Calculated properties

crystal; symmetry; method; mean electron effective mass [m_e]
Ca2MgAsP; Cmc2_1, no. 36; r²SCAN; 0.40
LuTeAt; Pmmn, no. 59; r2SCAN+rVV10; 0.63
TlAg2RhCl8; P2/m; r2SCAN+rVV10; 0.84
Cs3AcU2Te6; C2/m, no. 12; r2SCAN+rVV10; 0.43
C4H3N3O4; P2_1/c, no. 14; r2SCAN+rVV10; 9.90
lanthanum sulfate (La2(SO4)3); C2/c, no. 15; r²SCAN; 23.00
Ca2ZrWO6; P2_1/c, no. 14; r2SCAN+U; 3.00
calcium hafnate (CaHfO3); R-3, no. 148; r²SCAN; 0.65
MnMoN2; P6_3/mmc, no. 194; r²SCAN; 0.75
Sr4Zr3TiO12; P-1; r²SCAN; 0.89
FrGaH4; P4_2/nmc, no. 137; r²SCAN; 0.49
Ca3DyAs3; Cc, no. 9; r2SCAN+rVV10; 1.50
Li3Sc3GeS8; R-3m; r²SCAN; 0.31
ZrTeSe4; P2/m, no. 10; r2SCAN+rVV10; 0.42
Cu2NiTeO6; I2_12_12_1, no. 24; r2SCAN+U; 6.10
TlIn3F10; Pmma, no. 51; r²SCAN; 1.10